DFT results

compound, space group, system, theory, remark, result
RuPdGe2, P21, "under biaxial strain of +2.4% in the (001) plane, other dimensions fixed", MACE-MPA-0 (machine-learned potential), -, "strain energy 13.68 meV per atom; average in-plane normal stress (+ tensile, − compressive) 5.677 GPa"
CuPt-ordered InP0.5As0.5, -, +1% strain applied along the [0001] axis, PBE+D3(BJ), -, strain energy 0.795 meV per atom; applied uniaxial stress (σ > 0 for tension) 0.936 GPa
GeBi2Te4, -, "sheet, +1% biaxial strain in its plane", PET-OMat-S (machine-learned potential), -, strain energy 1.067 meV per atom; mean normal membrane stress (tension positive) 0.719 N/m
Mn2FeNi, P4/mmm, +1.5% (100) biaxial strain, MEAM (force field), -, "strain energy 2.512 meV per atom; average in-plane normal stress (+ tensile, − compressive) 2.157 GPa"
CSi3, P3m1, "+2.4% [0001] uniaxial strain, lateral dimensions fixed", PET-OMAD-S (machine-learned potential), -, strain energy 7.914 meV per atom; applied uniaxial stress (σ > 0 for tension) 7.080 GPa
Y3Sc2InN6, P3m1, "under biaxial strain of +1% in the (0001) plane, other dimensions fixed", PET-MAD-S 1.6 (machine-learned potential), -, "strain energy 3.358 meV per atom; average in-plane normal stress (+ tensile, − compressive) 3.999 GPa"
ordered In0.5Ga0.5AlO3, Cm, "under biaxial strain of +1.5% in the (010) plane, other dimensions fixed", LDA, -, "strain energy 5.991 meV per atom; average in-plane normal stress (+ tensile, − compressive) 5.844 GPa"
GaAlNAs, P3m1, -2% (0001) biaxial strain, LAK, doubtful: it includes the strain energy of another functional's geometry, strain energy 20.54 meV per atom
wurtzite zinc(II) sulfide, -, -3.6% strain applied along the [11-20] axis, PET-OMAD-S (machine-learned potential), -, strain energy 7.742 meV per atom; applied uniaxial stress (σ > 0 for tension) -3.549 GPa
CsAgF3, I4/mcm, +1.6% (001) biaxial strain, CHGNet 0.3.0 (machine-learned potential), -, "strain energy 0.079 meV per atom; average in-plane normal stress (+ tensile, − compressive) 0.123 GPa"
gamma-cuprous bromide, F-43m, +3% (001) biaxial strain, rev-vdW-DF2, -, "strain energy 3.395 meV per atom; average in-plane normal stress (+ tensile, − compressive) 0.792 GPa"
ordered Mg0.5Zn0.5O, P3m1, +1% strain applied along the [0001] axis, PBEsol, -, strain energy 0.292 meV per atom; applied uniaxial stress (σ > 0 for tension) 1.176 GPa
In2GaAlN4, Cm, +2.4% biaxial strain in the (001) plane, PET-OMat-S (machine-learned potential), -, "strain energy 12.05 meV per atom; average in-plane normal stress (+ tensile, − compressive) 5.834 GPa"
ordered ZrGe0.5Si0.5O4, I-4, "under biaxial strain of +2% in the (100) plane, other dimensions fixed", PET-OMat-S+D3(BJ) (machine-learned potential), -, "strain energy 11.80 meV per atom; average in-plane normal stress (+ tensile, − compressive) 8.755 GPa"
In3Al3AsSb5, Pmm2, "under biaxial strain of +2% in the (001) plane, other dimensions fixed", MACE-MPA-0+D3(BJ) (machine-learned potential), -, "strain energy 8.386 meV per atom; average in-plane normal stress (+ tensile, − compressive) 2.099 GPa"
NiSc, Pm-3m, -1.5% (001) biaxial strain, r2SCAN, doubtful, strain energy 5.001 meV per atom